Calculated properties

* Cs2PoCl2Br4 (I4/mmm), (101) surface, 18.8 Å film: SCAN+rVV10 ionisation energy 6.6 eV
* monoclinic Ba3Ag3AuIn2 (#8): r2SCAN D(E) averaged from about 0.4 eV below to about 0.4 eV above E_F 0.636 states/eV per atom, mixing enthalpy with respect to C2/m Ba3Au4In2 and C2/m Ba3Ag4In2 -6.238 meV per atom
* Y5Pt2Ag (I4/mcm), neutral Y-on-Ag antisite, 32-atom cell: PBEsol (remark: doubtful: it relaxed to a cell whose proportions differ from the given one's by over 8%) D(E) averaged from about 0.4 eV below to about 0.4 eV above E_F 1.047 states/eV per atom
* anticotunnite Mg2Si, Cd dopant on a Mg site (13-fold site), substituted fraction x = 1/32: r2SCAN lattice parameter a 7.006 angstrom, cell parameter along the b axis 4.197 angstrom, c lattice constant 7.993 angstrom, mean dopant-site bond length (CN = 13) 3.174 angstrom, change in cell volume per atom 0.206 %
* Ag7Cu3 (R-3m), neutral Cu vacancy (6-fold site), 40-atom cell, Cu-rich: SOGGA (remark: doubtful: it includes the strain energy of another functional's geometry) defect formation enthalpy ΔH_f 1.4 eV
* trigonal PbB2O3F2 (#157): rev-vdW-DF2 formation energy per atom -2.5 eV atom⁻¹
* Ca6AuAg (I4/mmm), (100) surface, 13.0 Å film: HSE06 vacuum work function 2.8 eV
* Ir3Rh, (111) film, about 9 Å thick, with Fe for the outermost Rh: PBEsol nearest-neighbor distance averaged over all atoms 2.628 angstrom, geometric thickness (center to center of the outermost atoms) 6.496 angstrom, distance from a substituted site to the nearest host atom in the film 2.618 angstrom
* Ni3Fe (P4/nmm), (100) surface, 6.1 Å film: BLYP net magnetic moment μ 1.2 μB/atom
* monoclinic Hf2SnSSe5 (#8), free-standing 2D crystal, number of layers: 1: HISS calculated smallest direct gap 1.922 eV
* monoclinic CuAlSTe (#9), (010) surface, d_slab = 11.9 Å: HSE06 electron affinity (EA) 3.8 eV
* monoclinic SrGaNbO5 (#15): SevenNet-0 (machine-learned potential) formation energy per atom -2.6 eV atom⁻¹
* ScSCl (Pmmn), sheet, 3 layers: TPSS m_h* (harmonic average over directions) 0.455 mₑ
* hexagonal Pt2B (#194), Li dopant on a Pt site, x_Li = 6.25%: r2SCAN D(E) averaged from about 0.4 eV below to about 0.4 eV above E_F 0.414 states/eV per atom
* hexagonal Mo4InGeC2 (#187), (11-20) surface, d_slab = 6.2 Å: PBEsol D(E) averaged from about 0.2 eV below to about 0.2 eV above E_F 0.761 states/eV per atom
* tetragonal Zn3BN3 (#123): r2SCAN calculated E_g 0.0 eV
* tetragonal HfWAg (#129): r²SCAN+SOC calculated E_g 0.0 eV
* rhombohedral Hf2Ti2VN5 (#166), neutral N vacancy (next to 3 Ti and 3 V), supercell size: 40 atoms, reference: pure elements: PBEsol defect formation enthalpy ΔH_f 1.8 eV
* rhombohedral Y8SiSe3S4 (#166), Te dopant on a Se site, substituted fraction x = 1/6: PBEsol substitution energy E_sub 1.2 eV
* Ag2Al2STe3 (C2), P substituting for S, 1 in 6: HSE06 calculated largest energy gap near the Fermi level 1.841 eV, calculated occupied-unoccupied gap 0.000 eV
* monoclinic HfTiPt2Se8 (#5), neutral Ti antisite on the Pt site (site 1 of 2), calculated in a cell of 36 atoms: LDA calculated largest energy gap near the Fermi level 0.413 eV, calculated occupied-unoccupied gap 0.413 eV
* rhombohedral BiFeO3 (#148), Sn dopant on a Bi site, substituted fraction x = 1/8: PBEsol substitution energy E_sub -0.4 eV
* trigonal GeSiC (#164), neutral C vacancy, supercell size: 24 atoms, reference: pure elements: HSE06 (remark: doubtful: it includes the strain energy of another functional's geometry) defect formation enthalpy ΔH_f 1.4 eV
* Cu11Sb3 (Pm), neutral Cu-on-Sb antisite (site 1 of 3), 28-atom cell, Cu-rich: r²SCAN-L (remark: doubtful: it includes the strain energy of another functional's geometry) defect formation enthalpy ΔH_f 0.1 eV
* hexagonal WSTe (#186), free-standing 2D crystal, number of layers: 1: PBEsol (remark: doubtful) ionisation energy 4.4 eV
* tetragonal U2PtC2 (#139): LDA D(E) averaged from about 0.2 eV below to about 0.2 eV above E_F 1.835 states/eV per atom, spin polarization around the Fermi energy 58.98 %, highest spin moment of any atom 0.789 μB
* monoclinic Cu3Al2InSe6 (#5): r²SCAN+D3(BJ) electron effective mass 0.21 mₑ
* trigonal Ag2AuIn (#156), (11-20) surface, d_slab = 6.0 Å: r2SCAN nearest-neighbor distance averaged over all atoms 2.762 angstrom, extent of the slab's atomic coordinates along the surface normal 5.223 angstrom, closest atom–atom distance 2.638 angstrom
* K2TeBr4I2 (C2/m), neutral I-on-Te antisite, 36-atom cell, from the pure elements: SOGGA (remark: doubtful: it includes the strain energy of another functional's geometry) defect formation enthalpy ΔH_f 2.1 eV
* monoclinic MgHg2STe2 (#8), Cl dopant on a Te site (next to 3 Hg and 1 Mg), substituted fraction x = 1/12: LDA (remark: doubtful: it includes the strain energy of another functional's geometry) substitution energy E_sub -0.5 eV
* W3GeSi5 (I4mm): optB88-vdW D(E) averaged from about 0.2 eV below to about 0.2 eV above E_F 0.110 states/eV per atom
* tetragonal Nb2VSi2 (#127), neutral Nb vacancy, calculated in a cell of 30 atoms: r²SCAN+SOC D(E) averaged from about 0.4 eV below to about 0.4 eV above E_F 0.552 states/eV per atom